| Crystal | Functional | Band gap of the bands used, in HSE06 with spin-orbit coupling [eV] |
|---|---|---|
| ε-InSe | r²SCAN's bands fitted to HSE06's (with spin-orbit coupling) | 1.13 |